Relaxed structures from a DFT study of S on N's site next to interstitial N in AlN (P63mc)

They can include metastable forms and reference structures, such as a clean host or a free molecule. Learned potentials proposed many of the starting structures, and made any amorphous part.

A periodic cell (Al150N150S), relaxed in DD-r2SCAN (23.6% exact exchange):
301
Lattice="15.468 0 0 -7.734 13.3956 0 0 0 14.8518" pbc="T T T"
Al -0.001 1.788 0.003
Al 9.28 1.788 0.003
Al 12.374 1.79 0.003
Al -1.549 4.465 0.005
Al 10.828 4.465 0.005
Al -3.094 7.144 0.006
Al -0.007 7.142 0.003
Al 9.287 7.142 0.003
Al -4.64 9.822 0.003
Al -1.549 9.822 0.003
Al -3.094 12.497 0
Al 3.092 12.511 0.002
Al 6.187 12.511 0.002
N 4.64 4.375 1.75
N 3.035 7.213 1.744
N 6.244 7.213 1.744
Al 4.64 6.282 1.777
N 0.002 1.791 1.894
N 3.09 1.765 1.88
N 6.189 1.765 1.88
N 9.277 1.791 1.894
N 12.374 1.79 1.892
N -1.544 4.464 1.895
N 1.563 4.476 1.891
N 7.716 4.476 1.891
N 10.823 4.464 1.895
N -3.094 7.14 1.895
N 0.01 7.138 1.897
N 9.27 7.138 1.897
N -4.64 9.816 1.893
N -1.548 9.816 1.893
N 1.536 9.839 1.876
N 4.64 9.829 1.875
N 7.744 9.839 1.876
N -6.185 12.498 1.884
N -3.094 12.49 1.89
N -0.004 12.498 1.884
N 3.093 12.509 1.892
N 6.186 12.509 1.892
Al 1.542 0.882 2.47
Al 4.64 0.879 2.471
Al 7.737 0.882 2.47
Al 10.827 0.898 2.477
Al 13.92 0.898 2.477
Al 0.009 3.579 2.478
Al 3.095 3.553 2.465
Al 6.184 3.553 2.465
Al 9.27 3.579 2.478
Al 12.374 3.574 2.478
Al -1.542 6.25 2.476
Al 10.822 6.25 2.476
Al 1.587 6.268 2.483
Al 7.692 6.268 2.483
Al -3.094 8.925 2.477
Al 0.003 8.928 2.473
Al 3.083 8.945 2.454
Al 6.197 8.945 2.454
Al 9.276 8.928 2.473
Al -4.643 11.602 2.473
Al -1.546 11.602 2.473
Al 1.544 11.616 2.47
Al 4.64 11.611 2.477
Al 7.735 11.616 2.47
S 4.64 5.795 3.861
N 3.044 8.996 4.345
N 6.235 8.996 4.345
N 1.514 0.847 4.359
N 7.765 0.847 4.359
N 4.64 0.854 4.373
N 10.831 0.897 4.366
N 13.916 0.897 4.366
N 3.028 3.418 4.37
N 6.252 3.418 4.37
N 0.004 3.576 4.37
N 9.275 3.576 4.37
N 12.374 3.573 4.368
N -1.551 6.246 4.366
N 10.831 6.246 4.366
N 1.558 6.269 4.393
N 7.722 6.269 4.393
N -3.094 8.922 4.368
N -0.004 8.928 4.371
N 9.284 8.928 4.371
N -4.645 11.595 4.367
N -1.544 11.595 4.367
N 1.544 11.625 4.359
N 4.64 11.607 4.37
N 7.735 11.625 4.359
Al -0.004 1.783 4.947
Al 9.283 1.783 4.947
Al 3.095 12.505 4.947
Al 6.184 12.505 4.947
Al 3.05 1.677 4.964
Al 6.229 1.677 4.964
Al 12.374 1.788 4.951
Al 4.64 4.025 5.037
Al -1.547 4.462 4.952
Al 1.562 4.457 4.962
Al 7.717 4.457 4.962
Al 10.826 4.462 4.952
Al -3.094 7.138 4.951
Al -0.02 7.14 4.959
Al 9.3 7.14 4.959
Al -4.637 9.813 4.954
Al -1.551 9.813 4.954
Al 4.64 9.806 4.952
Al 1.52 9.865 4.952
Al 7.759 9.865 4.952
Al -6.193 12.482 4.954
Al -3.094 12.469 4.954
Al 0.005 12.482 4.954
Al 2.926 7.32 5.136
Al 6.354 7.32 5.136
N 4.64 6.791 5.182
N 0 1.783 6.84
N 9.279 1.783 6.84
N 12.374 1.787 6.842
N 4.64 4.404 6.844
N -1.55 4.463 6.843
N 10.829 4.463 6.843
N -3.094 7.143 6.841
N -4.637 9.821 6.844
N -1.551 9.821 6.844
N 1.53 9.851 6.848
N 7.75 9.851 6.848
N -6.182 12.503 6.844
N -3.094 12.491 6.844
N -0.007 12.503 6.844
N 3.091 12.507 6.84
N 6.189 12.507 6.84
N 3.089 1.765 6.854
N 6.19 1.765 6.854
N 1.546 4.468 6.858
N 7.734 4.468 6.858
N -0.03 7.144 6.85
N 9.309 7.144 6.85
N 4.64 9.819 6.857
N 2.953 7.223 7.008
N 6.326 7.223 7.008
Al 4.64 6.307 7.208
Al 1.539 0.886 7.436
Al 4.64 0.877 7.434
Al 7.74 0.886 7.436
Al 10.828 0.895 7.425
Al 13.919 0.895 7.425
Al -0.006 3.567 7.425
Al 9.285 3.567 7.425
Al 12.374 3.57 7.428
Al -1.561 6.248 7.432
Al 10.841 6.248 7.432
Al -3.094 8.927 7.429
Al -0.005 8.932 7.43
Al 9.284 8.932 7.43
Al -4.641 11.604 7.43
Al -1.548 11.604 7.43
Al 1.541 11.626 7.433
Al 4.64 11.617 7.421
Al 7.739 11.626 7.433
Al 3.078 3.559 7.454
Al 6.201 3.559 7.454
Al 1.491 6.247 7.491
Al 7.789 6.247 7.491
Al 3.068 8.985 7.498
Al 6.211 8.985 7.498
N 4.64 6.254 9.25
N 1.543 0.893 9.322
N 4.64 0.886 9.319
N 7.737 0.893 9.322
N 10.828 0.897 9.316
N 13.92 0.897 9.316
N -0.008 3.567 9.315
N 3.089 3.568 9.333
N 6.19 3.568 9.333
N 9.288 3.567 9.315
N 12.374 3.572 9.319
N -1.555 6.249 9.322
N 10.834 6.249 9.322
N -3.094 8.929 9.32
N -0.004 8.933 9.32
N 9.284 8.933 9.32
N -4.641 11.609 9.32
N -1.548 11.609 9.32
N 1.543 11.621 9.321
N 4.64 11.627 9.312
N 7.736 11.621 9.321
N 1.518 6.24 9.368
N 7.761 6.24 9.368
N 3.089 8.966 9.371
N 6.191 8.966 9.371
Al -0.004 1.786 9.904
Al 3.094 1.779 9.9
Al 6.185 1.779 9.9
Al 9.284 1.786 9.904
Al 12.374 1.788 9.902
Al -1.55 4.464 9.905
Al 1.534 4.454 9.908
Al 4.64 4.493 9.876
Al 7.746 4.454 9.908
Al 10.829 4.464 9.905
Al -3.094 7.144 9.909
Al 3.104 7.141 9.858
Al 6.176 7.141 9.858
Al -0.018 7.15 9.914
Al 9.297 7.15 9.914
Al -4.638 9.824 9.905
Al -1.551 9.824 9.905
Al 1.529 9.839 9.914
Al 7.75 9.839 9.914
Al 4.64 9.854 9.918
Al -6.185 12.505 9.906
Al -3.094 12.498 9.905
Al -0.004 12.505 9.906
Al 3.092 12.511 9.902
Al 6.187 12.511 9.902
N -0.002 1.787 11.794
N 3.094 1.775 11.784
N 6.186 1.775 11.784
N 9.281 1.787 11.794
N 12.374 1.789 11.794
N -1.549 4.466 11.797
N 1.535 4.455 11.786
N 4.64 4.474 11.797
N 7.744 4.455 11.786
N 10.828 4.466 11.797
N -3.094 7.145 11.798
N 3.098 7.146 11.792
N 6.182 7.146 11.792
N -0.016 7.153 11.795
N 9.296 7.153 11.795
N -4.637 9.825 11.794
N -1.552 9.825 11.794
N 1.527 9.837 11.794
N 7.752 9.837 11.794
N 4.64 9.85 11.791
N -6.184 12.505 11.794
N -3.094 12.499 11.793
N -0.005 12.505 11.794
N 3.091 12.51 11.792
N 6.188 12.51 11.792
Al 3.08 3.562 12.342
Al 6.199 3.562 12.342
Al 1.531 6.247 12.335
Al 7.748 6.247 12.335
Al 3.089 8.954 12.332
Al 6.191 8.954 12.332
Al 1.545 0.893 12.375
Al 4.64 0.888 12.372
Al 7.735 0.893 12.375
Al 10.827 0.898 12.38
Al 13.92 0.898 12.38
Al -0.006 3.57 12.382
Al 9.285 3.57 12.382
Al 12.374 3.574 12.38
Al -1.552 6.252 12.384
Al 4.64 6.258 12.374
Al 10.831 6.252 12.384
Al -3.094 8.931 12.381
Al -0.008 8.934 12.382
Al 9.287 8.934 12.382
Al -4.64 11.609 12.378
Al -1.549 11.609 12.378
Al 1.544 11.62 12.377
Al 4.64 11.627 12.381
Al 7.736 11.62 12.377
N 3.067 3.549 14.222
N 6.213 3.549 14.222
N 1.517 6.241 14.22
N 7.762 6.241 14.22
N 3.086 8.976 14.212
N 6.193 8.976 14.212
N 1.541 0.889 14.264
N 4.64 0.888 14.262
N 7.739 0.889 14.264
N 10.827 0.9 14.27
N 13.92 0.9 14.27
N -0.003 3.573 14.273
N 9.283 3.573 14.273
N 12.374 3.574 14.271
N -1.552 6.25 14.274
N 4.64 6.256 14.349
N 10.831 6.25 14.274
N -3.094 8.929 14.271
N -0.002 8.929 14.27
N 9.282 8.929 14.27
N -4.641 11.607 14.268
N -1.548 11.607 14.268
N 1.545 11.623 14.264
N 4.64 11.628 14.268
N 7.734 11.623 14.264
Al 4.64 4.371 14.743
Al 3.009 7.205 14.737
Al 6.27 7.205 14.737
Al 3.087 1.772 14.844
Al 6.192 1.772 14.844
Al 1.546 4.467 14.841
Al 7.733 4.467 14.841
Al 1.539 9.841 14.84
Al 4.64 9.838 14.829
Al 7.74 9.841 14.84
Al -6.186 12.503 14.849
Al -0.003 12.503 14.849

A periodic cell (Al150N150S, charge +1, net moment 1 μB), relaxed in r2SCAN:
301
Lattice="15.5355 0 0 -7.7677 13.4541 0 0 0 14.9367" pbc="T T T"
Al -0.003 1.793 0.001
Al 9.323 1.793 0.001
Al 12.428 1.797 0.002
Al -1.558 4.483 0.004
Al 10.878 4.483 0.004
Al -3.108 7.175 0.004
Al -0.016 7.175 0.001
Al 9.336 7.175 0.001
Al -4.659 9.865 0.003
Al -1.557 9.865 0.002
Al -3.108 12.549 -0.001
Al 3.106 12.566 0.002
Al 6.214 12.566 0.002
Al 4.659 6.304 1.733
N 4.66 4.401 1.783
N 3.051 7.229 1.784
N 6.268 7.228 1.784
N 0.002 1.797 1.902
N 3.103 1.767 1.888
N 6.217 1.767 1.888
N 9.318 1.797 1.902
N 12.428 1.797 1.9
N -1.552 4.484 1.903
N 1.567 4.492 1.901
N 7.753 4.492 1.901
N 10.872 4.484 1.903
N -3.108 7.172 1.903
N 0.004 7.171 1.906
N 9.316 7.171 1.906
N -4.661 9.86 1.902
N -1.555 9.86 1.902
N 1.545 9.878 1.889
N 4.66 9.869 1.891
N 7.775 9.877 1.89
N -3.108 12.544 1.899
N -6.213 12.55 1.893
N -0.003 12.55 1.893
N 3.106 12.562 1.901
N 6.213 12.562 1.901
Al 1.544 0.882 2.482
Al 4.66 0.878 2.482
Al 7.776 0.882 2.482
Al 10.876 0.902 2.49
Al 13.979 0.902 2.49
Al 0.002 3.591 2.491
Al 3.097 3.551 2.465
Al 6.223 3.551 2.465
Al 9.318 3.591 2.491
Al 12.428 3.588 2.491
Al -1.554 6.276 2.488
Al 1.57 6.29 2.486
Al 7.75 6.29 2.486
Al 10.874 6.276 2.488
Al -3.108 8.965 2.49
Al 0 8.97 2.487
Al 3.097 8.988 2.472
Al 6.223 8.988 2.473
Al 9.32 8.97 2.487
Al -4.663 11.652 2.487
Al -1.552 11.652 2.487
Al 1.552 11.667 2.483
Al 4.66 11.666 2.49
Al 7.768 11.667 2.483
S 4.66 5.822 3.896
N 1.523 0.86 4.38
N 4.66 0.87 4.394
N 7.797 0.86 4.38
N 10.878 0.904 4.389
N 13.977 0.904 4.389
N 3.047 3.461 4.385
N 6.274 3.46 4.385
N 0.005 3.595 4.393
N 9.316 3.595 4.393
N 12.428 3.59 4.39
N -1.556 6.274 4.388
N 1.58 6.295 4.407
N 7.74 6.295 4.407
N 10.876 6.274 4.388
N -3.108 8.963 4.39
N 0 8.968 4.394
N 3.066 9.042 4.375
N 6.254 9.041 4.375
N 9.32 8.968 4.394
N -4.665 11.65 4.39
N -1.551 11.65 4.39
N 1.551 11.681 4.382
N 4.66 11.666 4.392
N 7.769 11.681 4.382
Al 3.062 1.691 4.988
Al 6.258 1.691 4.988
Al -0.006 1.793 4.977
Al 9.326 1.793 4.977
Al 12.428 1.798 4.98
Al -1.556 4.482 4.981
Al 1.559 4.476 4.996
Al 7.762 4.476 4.996
Al 10.876 4.482 4.981
Al -3.108 7.172 4.98
Al -0.024 7.173 4.985
Al 9.343 7.173 4.985
Al -4.656 9.859 4.982
Al -1.559 9.859 4.982
Al 1.523 9.919 4.982
Al 4.66 9.874 4.987
Al 7.797 9.918 4.982
Al -6.219 12.542 4.982
Al -3.108 12.528 4.982
Al 0.003 12.542 4.982
Al 3.108 12.567 4.977
Al 6.212 12.567 4.977
Al 4.661 4.013 5.096
N 4.66 6.778 5.181
Al 2.907 7.382 5.165
Al 6.413 7.381 5.165
N 0.001 1.794 6.877
N 3.104 1.781 6.886
N 6.217 1.781 6.886
N 9.319 1.794 6.877
N 12.428 1.797 6.879
N 4.66 4.425 6.895
N -1.555 4.484 6.88
N 1.556 4.489 6.896
N 7.764 4.489 6.896
N 10.875 4.484 6.88
N -3.108 7.175 6.878
N -0.019 7.174 6.884
N 9.339 7.174 6.884
N -4.659 9.865 6.88
N -1.557 9.865 6.88
N 1.541 9.889 6.886
N 4.66 9.865 6.896
N 7.779 9.889 6.886
N -3.108 12.549 6.88
N -6.21 12.558 6.881
N -0.006 12.558 6.881
N 3.104 12.563 6.878
N 6.216 12.563 6.878
N 2.993 7.245 7.025
N 6.327 7.245 7.025
Al 4.66 6.314 7.313
Al 1.545 0.891 7.478
Al 4.66 0.883 7.477
Al 7.775 0.891 7.478
Al 10.876 0.901 7.469
Al 13.98 0.901 7.469
Al -0.008 3.583 7.471
Al 3.086 3.571 7.51
Al 6.234 3.571 7.51
Al 9.328 3.583 7.472
Al 12.428 3.587 7.472
Al -1.566 6.276 7.474
Al 1.502 6.272 7.535
Al 7.818 6.272 7.535
Al 10.886 6.276 7.474
Al -3.108 8.967 7.472
Al -0.006 8.973 7.474
Al 3.087 9.028 7.544
Al 6.233 9.028 7.544
Al 9.326 8.973 7.474
Al -4.661 11.656 7.473
Al -1.554 11.656 7.473
Al 1.548 11.677 7.477
Al 4.66 11.674 7.469
Al 7.772 11.677 7.477
N 4.66 6.279 9.316
N 1.551 0.898 9.372
N 4.66 0.892 9.37
N 7.769 0.898 9.372
N 10.875 0.901 9.368
N 13.981 0.901 9.368
N -0.006 3.585 9.369
N 3.104 3.585 9.394
N 6.216 3.585 9.394
N 9.326 3.585 9.369
N 12.428 3.589 9.37
N -1.559 6.278 9.372
N 1.534 6.272 9.418
N 7.786 6.272 9.418
N 10.879 6.278 9.372
N -3.108 8.968 9.37
N -0.003 8.971 9.371
N 3.104 8.996 9.423
N 6.216 8.996 9.423
N 9.323 8.971 9.371
N -4.661 11.66 9.371
N -1.554 11.66 9.371
N 1.551 11.669 9.373
N 4.66 11.674 9.367
N 7.769 11.669 9.373
Al 3.117 7.172 9.939
Al 6.203 7.172 9.939
Al -0.004 1.794 9.962
Al 3.107 1.784 9.963
Al 6.213 1.784 9.963
Al 9.324 1.794 9.962
Al 12.428 1.796 9.96
Al -1.557 4.485 9.962
Al 1.54 4.475 9.971
Al 4.66 4.506 9.951
Al 7.78 4.475 9.971
Al 10.877 4.485 9.962
Al -3.108 7.176 9.964
Al -0.017 7.182 9.972
Al 9.337 7.182 9.972
Al -4.658 9.867 9.961
Al -1.558 9.867 9.961
Al 1.537 9.881 9.973
Al 4.66 9.895 9.981
Al 7.783 9.881 9.974
Al -6.212 12.559 9.963
Al -3.108 12.552 9.961
Al -0.004 12.559 9.962
Al 3.106 12.566 9.961
Al 6.214 12.566 9.961
N -0.002 1.794 11.86
N 3.107 1.783 11.855
N 6.213 1.783 11.855
N 9.322 1.794 11.86
N 12.428 1.796 11.859
N -1.555 4.486 11.862
N 1.543 4.476 11.858
N 4.66 4.495 11.88
N 7.777 4.476 11.858
N 10.875 4.486 11.862
N -3.108 7.177 11.862
N -0.014 7.183 11.862
N 3.114 7.174 11.875
N 6.206 7.174 11.875
N 9.334 7.183 11.863
N -4.658 9.867 11.86
N -1.558 9.867 11.86
N 1.537 9.877 11.862
N 4.66 9.888 11.864
N 7.783 9.877 11.863
N -6.212 12.558 11.859
N -3.108 12.553 11.858
N -0.004 12.558 11.859
N 3.105 12.563 11.859
N 6.215 12.563 11.859
Al 1.549 0.894 12.446
Al 4.66 0.889 12.444
Al 7.771 0.894 12.446
Al 10.875 0.901 12.45
Al 13.98 0.901 12.45
Al 3.091 3.574 12.421
Al 6.229 3.574 12.421
Al 1.534 6.273 12.416
Al 7.785 6.273 12.416
Al 3.102 8.994 12.415
Al 6.218 8.994 12.415
Al -4.66 11.659 12.448
Al -1.555 11.659 12.448
Al 1.551 11.67 12.449
Al 7.769 11.67 12.449
Al -0.009 3.584 12.453
Al 9.329 3.584 12.453
Al 12.428 3.588 12.45
Al -1.56 6.278 12.453
Al 4.66 6.283 12.463
Al 10.88 6.278 12.453
Al -3.108 8.97 12.451
Al -0.009 8.973 12.453
Al 9.328 8.973 12.453
Al 4.66 11.677 12.454
N 1.545 0.891 14.344
N 4.66 0.89 14.343
N 7.775 0.891 14.344
N 10.875 0.902 14.349
N 13.98 0.902 14.349
N 3.079 3.562 14.313
N 6.241 3.562 14.313
N 12.428 3.589 14.35
N 1.521 6.268 14.311
N 7.798 6.268 14.311
N 3.099 9.01 14.307
N 6.221 9.01 14.308
N -4.661 11.657 14.347
N -1.554 11.657 14.347
N 1.553 11.672 14.345
N 7.767 11.672 14.345
N -0.005 3.586 14.352
N 9.325 3.586 14.352
N -1.56 6.276 14.352
N 10.88 6.276 14.353
N -3.108 8.968 14.35
N -0.002 8.968 14.351
N 9.322 8.968 14.352
N 4.66 11.675 14.35
N 4.66 6.281 14.468
Al 4.66 4.376 14.834
Al 3.011 7.238 14.833
Al 6.309 7.237 14.833
Al 3.098 1.77 14.925
Al 6.222 1.77 14.925
Al 1.546 4.482 14.926
Al 7.774 4.482 14.926
Al 1.542 9.886 14.928
Al 4.66 9.883 14.921
Al 7.778 9.886 14.928
Al -6.213 12.555 14.933
Al -0.002 12.555 14.933

A periodic cell (Al150N150S), relaxed in r2SCAN:
301
Lattice="15.5355 0 0 -7.7677 13.4541 0 0 0 14.9367" pbc="T T T"
Al -0.001 1.796 0.004
Al 9.32 1.796 0.004
Al 12.428 1.798 0.004
Al -1.555 4.484 0.006
Al 10.875 4.484 0.006
Al -3.108 7.175 0.007
Al -0.008 7.173 0.003
Al 9.327 7.173 0.003
Al -4.66 9.865 0.004
Al -1.555 9.865 0.004
Al -6.213 12.557 -0.001
Al -3.108 12.552 0
Al -0.003 12.557 -0.001
Al 3.106 12.566 0.003
Al 6.214 12.566 0.003
N 4.66 4.394 1.76
Al 4.66 6.311 1.792
N 3.047 7.245 1.754
N 6.272 7.245 1.754
N 0.002 1.798 1.904
N 3.104 1.774 1.89
N 6.216 1.774 1.89
N 9.317 1.798 1.904
N 12.428 1.798 1.902
N -1.551 4.483 1.904
N 1.569 4.496 1.901
N 7.75 4.496 1.901
N 10.871 4.483 1.904
N -3.108 7.171 1.905
N 0.009 7.169 1.907
N 9.311 7.169 1.907
N -4.66 9.859 1.902
N -1.555 9.859 1.902
N 1.542 9.882 1.885
N 4.66 9.872 1.885
N 7.777 9.882 1.885
N -3.108 12.545 1.9
N -6.211 12.552 1.894
N -0.004 12.552 1.894
N 3.106 12.563 1.902
N 6.214 12.563 1.902
Al 1.549 0.886 2.486
Al 4.66 0.883 2.486
Al 7.771 0.886 2.486
Al 10.874 0.902 2.492
Al 13.981 0.902 2.492
Al 0.009 3.595 2.493
Al 3.108 3.569 2.481
Al 6.212 3.569 2.481
Al 9.311 3.595 2.493
Al 12.428 3.59 2.493
Al -1.549 6.277 2.491
Al 1.593 6.295 2.497
Al 7.727 6.295 2.497
Al 10.869 6.277 2.491
Al -3.108 8.964 2.492
Al 0.003 8.968 2.488
Al 3.096 8.984 2.469
Al 6.224 8.984 2.469
Al 9.317 8.968 2.488
Al -4.663 11.653 2.489
Al -1.552 11.653 2.489
Al 1.551 11.666 2.485
Al 4.66 11.662 2.492
Al 7.769 11.666 2.485
S 4.66 5.82 3.881
N 1.521 0.851 4.383
N 4.66 0.858 4.396
N 7.799 0.851 4.383
N 10.879 0.901 4.39
N 13.977 0.901 4.39
N 3.041 3.434 4.395
N 6.279 3.434 4.395
N 0.004 3.592 4.394
N 9.316 3.592 4.394
N 12.428 3.588 4.392
N -1.558 6.273 4.389
N 1.563 6.296 4.416
N 7.756 6.296 4.416
N 10.878 6.273 4.389
N -3.108 8.961 4.392
N -0.005 8.967 4.395
N 3.058 9.035 4.368
N 6.262 9.035 4.368
N 9.324 8.967 4.395
N -4.665 11.646 4.391
N -1.551 11.646 4.391
N 1.551 11.676 4.383
N 4.66 11.657 4.394
N 7.769 11.676 4.383
Al 3.064 1.685 4.993
Al 6.256 1.685 4.993
Al -0.004 1.791 4.976
Al 9.324 1.791 4.976
Al 12.428 1.796 4.98
Al -1.554 4.482 4.981
Al 1.569 4.476 4.992
Al 7.751 4.476 4.992
Al 10.873 4.482 4.981
Al -3.108 7.169 4.98
Al -0.021 7.171 4.988
Al 9.34 7.171 4.988
Al 4.66 9.849 4.981
Al -4.657 9.856 4.983
Al -1.558 9.856 4.983
Al 1.527 9.908 4.981
Al 7.793 9.908 4.981
Al -6.22 12.537 4.983
Al -3.108 12.524 4.983
Al 0.005 12.537 4.983
Al 3.109 12.559 4.976
Al 6.211 12.559 4.976
Al 4.66 4.046 5.066
N 4.66 6.82 5.219
Al 2.938 7.351 5.164
Al 6.382 7.351 5.164
N 0 1.791 6.878
N 3.103 1.773 6.892
N 6.217 1.773 6.892
N 9.32 1.791 6.878
N 12.428 1.795 6.88
N 4.66 4.422 6.884
N -1.557 4.482 6.881
N 1.553 4.487 6.896
N 7.767 4.487 6.896
N 10.876 4.482 6.881
N -3.108 7.174 6.879
N -0.03 7.175 6.889
N 9.35 7.175 6.889
N -4.657 9.864 6.882
N -1.558 9.864 6.882
N 1.536 9.894 6.886
N 4.66 9.861 6.895
N 7.784 9.894 6.886
N -3.108 12.545 6.882
N -6.209 12.557 6.883
N -0.007 12.557 6.883
N 3.104 12.561 6.878
N 6.216 12.561 6.878
N 2.966 7.254 7.046
N 6.354 7.254 7.046
Al 4.66 6.332 7.25
Al 1.546 0.89 7.479
Al 4.66 0.881 7.478
Al 7.774 0.89 7.479
Al 10.876 0.899 7.468
Al 13.98 0.899 7.468
Al -0.006 3.583 7.469
Al 3.091 3.574 7.497
Al 6.229 3.574 7.497
Al 9.325 3.583 7.469
Al 12.428 3.585 7.472
Al -1.568 6.275 7.475
Al 1.497 6.275 7.535
Al 7.823 6.275 7.535
Al 10.888 6.275 7.475
Al -3.108 8.966 7.472
Al -0.005 8.971 7.473
Al 3.081 9.023 7.54
Al 6.239 9.023 7.54
Al 9.325 8.971 7.473
Al -4.661 11.654 7.474
Al -1.554 11.654 7.474
Al 1.547 11.676 7.476
Al 4.66 11.668 7.464
Al 7.773 11.676 7.476
N 4.66 6.281 9.301
N 1.549 0.897 9.374
N 4.66 0.89 9.372
N 7.77 0.897 9.374
N 10.875 0.901 9.368
N 13.98 0.901 9.368
N -0.008 3.582 9.368
N 3.103 3.584 9.386
N 6.217 3.584 9.386
N 9.328 3.582 9.368
N 12.428 3.588 9.372
N -1.562 6.276 9.374
N 1.525 6.267 9.42
N 7.795 6.267 9.42
N 10.882 6.276 9.374
N -3.108 8.967 9.372
N -0.004 8.972 9.372
N 3.102 9.004 9.423
N 6.217 9.004 9.423
N 9.324 8.972 9.372
N -4.661 11.659 9.373
N -1.554 11.659 9.373
N 1.55 11.672 9.373
N 4.66 11.678 9.364
N 7.77 11.672 9.373
Al 4.66 4.513 9.933
Al 3.117 7.172 9.915
Al 6.203 7.172 9.915
Al -0.004 1.794 9.962
Al 3.107 1.786 9.958
Al 6.212 1.786 9.958
Al 9.324 1.794 9.962
Al 12.428 1.796 9.96
Al -1.556 4.484 9.962
Al 1.54 4.474 9.965
Al 7.78 4.474 9.965
Al 10.876 4.484 9.962
Al -3.108 7.175 9.966
Al -0.018 7.181 9.972
Al 9.338 7.181 9.972
Al -4.658 9.867 9.962
Al -1.557 9.867 9.962
Al 1.537 9.882 9.971
Al 4.66 9.896 9.976
Al 7.783 9.882 9.971
Al -6.212 12.56 9.963
Al -3.108 12.552 9.962
Al -0.004 12.56 9.963
Al 3.106 12.565 9.959
Al 6.214 12.565 9.959
N -0.002 1.795 11.861
N 3.107 1.783 11.851
N 6.213 1.783 11.851
N 9.322 1.795 11.861
N 12.428 1.797 11.86
N -1.555 4.486 11.863
N 1.542 4.475 11.852
N 4.66 4.494 11.863
N 7.778 4.475 11.852
N 10.875 4.486 11.863
N -3.108 7.177 11.865
N -0.016 7.185 11.861
N 3.111 7.177 11.857
N 6.209 7.177 11.857
N 9.336 7.185 11.861
N -4.657 9.868 11.861
N -1.559 9.868 11.861
N 1.534 9.88 11.86
N 4.66 9.893 11.858
N 7.786 9.88 11.86
N -6.211 12.56 11.86
N -3.108 12.554 11.86
N -0.005 12.56 11.86
N 3.105 12.565 11.859
N 6.215 12.565 11.859
Al 1.551 0.897 12.447
Al 4.66 0.892 12.444
Al 7.769 0.897 12.447
Al 3.094 3.578 12.414
Al 6.226 3.578 12.414
Al 1.538 6.274 12.407
Al 4.66 6.286 12.444
Al 7.782 6.274 12.407
Al 3.102 8.993 12.404
Al 6.218 8.993 12.404
Al -4.66 11.66 12.45
Al -1.555 11.66 12.45
Al 1.55 11.67 12.449
Al 7.77 11.67 12.449
Al 10.875 0.901 12.451
Al 13.981 0.901 12.451
Al -0.006 3.586 12.454
Al 9.326 3.586 12.454
Al 12.428 3.589 12.452
Al -1.558 6.279 12.456
Al 10.878 6.279 12.456
Al -3.108 8.97 12.452
Al -0.008 8.973 12.453
Al 9.328 8.973 12.453
Al 4.66 11.677 12.453
N 1.548 0.894 14.345
N 4.66 0.892 14.342
N 7.772 0.894 14.345
N 3.08 3.565 14.303
N 6.24 3.565 14.303
N 1.524 6.269 14.3
N 7.796 6.269 14.3
N 3.1 9.015 14.293
N 6.22 9.015 14.293
N -4.661 11.657 14.348
N -1.554 11.657 14.348
N 1.552 11.674 14.345
N 4.66 11.678 14.348
N 7.768 11.674 14.345
N 10.874 0.904 14.35
N 13.981 0.904 14.35
N -0.003 3.588 14.353
N 9.323 3.588 14.353
N 12.428 3.59 14.351
N -1.559 6.277 14.354
N 4.66 6.284 14.427
N 10.879 6.277 14.354
N -3.108 8.968 14.351
N -0.002 8.969 14.35
N 9.322 8.969 14.35
Al 4.66 4.392 14.829
Al 3.023 7.236 14.822
Al 6.297 7.236 14.822
Al 3.101 1.78 14.93
Al 6.219 1.78 14.93
Al 1.553 4.487 14.927
Al 7.767 4.487 14.927
Al 1.545 9.884 14.926
Al 4.66 9.881 14.915
Al 7.774 9.884 14.926
